| compound | symmetry | case | theory | remark | result |
|---|---|---|---|---|---|
| tetragonal Li3PTe4 | I-42m | - | r²SCAN+D3(BJ) | - | lowest Γ-point phonon frequency excluding acoustic modes (imaginary reported as negative) 28.04 cm-1; mean high-frequency relative permittivity 6.602; zero-frequency electronic refractive index (directional average) 2.570 |
| monoclinic NbW4Mo intermetallic | C2/m | under 4 GPa pressure | HSE06 | - | lowest Γ-point phonon frequency excluding acoustic modes (imaginary reported as negative) 159.5 cm-1 |
| ε-indium monoselenide | P-6m2 | +2.25% [1-100]/[0001] shear strain | PET-OMAD-S+D3(BJ) (machine-learned potential) | - | lowest Γ-point phonon frequency excluding acoustic modes (imaginary reported as negative) 22.38 cm-1 |
| Na2Ga2OSe3 | C2 | +1% uniaxial strain along [010] | PBEsol | - | lowest Γ-point phonon frequency excluding acoustic modes (imaginary reported as negative) 58.14 cm-1; mean high-frequency relative permittivity 5.343; zero-frequency electronic refractive index (directional average) 2.312 |
| MAX-phase InZr2N | - | (0001)-plane biaxial strain: +0.75% | PBEsol | - | lowest Γ-point phonon frequency excluding acoustic modes (imaginary reported as negative) 66.49 cm-1 |
| SiP | C2/m | - | rVV10 | - | lowest Γ-point phonon frequency excluding acoustic modes (imaginary reported as negative) 94.98 cm-1 |
| rhombohedral calcium platinum gallium oxide (Ca2PtGaO6) | R-3 | under 16 GPa pressure | HSE06 | - | lowest Γ-point phonon frequency excluding acoustic modes (imaginary reported as negative) 79.97 cm-1 |
| LiBeAs | P63mc | - | BEEF-vdW | doubtful: the result may have an error that comes from the set-up or the analysis | lowest Γ-point phonon frequency excluding acoustic modes (imaginary reported as negative) 100.5 cm-1 |
| orthorhombic hafnium copper boride (Hf2CuB2) | Cmmm | - | PBEsol | - | lowest Γ-point phonon frequency excluding acoustic modes (imaginary reported as negative) 140.3 cm-1; λe-ph 0.360; electronic mean free path at T = 300 K 7.986 nm |
| trigonal Cd6SSe2Te3 | P3m1 | - | Stillinger-Weber (force field) | - | lowest Γ-point phonon frequency excluding acoustic modes (imaginary reported as negative) 29.06 cm-1 |
| monoclinic Ag2GeS3 | Cc | (010)-plane biaxial strain: +1% | HSE06 | - | lowest Γ-point phonon frequency excluding acoustic modes (imaginary reported as negative) 25.89 cm-1 |
| Heusler AlCo2Ti | - | (001)-plane biaxial strain: +1.2% | EAM (force field) | - | lowest Γ-point phonon frequency excluding acoustic modes (imaginary reported as negative) 170.0 cm-1 |
| tetragonal strontium copper nitride (Sr4Cu2N) | I4/mmm | - | PBEsol | - | lowest Γ-point phonon frequency excluding acoustic modes (imaginary reported as negative) 45.52 cm-1 |
| trigonal nickel cobalt germanide (NiCo2Ge2) | P3m1 | - | HSE03 | - | lowest Γ-point phonon frequency excluding acoustic modes (imaginary reported as negative) 92.55 cm-1 |
| rhombohedral Sc4PdNi2Cu intermetallic | R-3m | +1% equibiaxial strain in (10-10), other strain components zero | r2SCAN | - | lowest Γ-point phonon frequency excluding acoustic modes (imaginary reported as negative) 70.36 cm-1 |
| tetragonal silver copper chloride (Ag3CuCl4) | I-42m | (100)-plane biaxial strain: +2.4% | PBEsol | - | lowest Γ-point phonon frequency excluding acoustic modes (imaginary reported as negative) -25.50 cm-1 |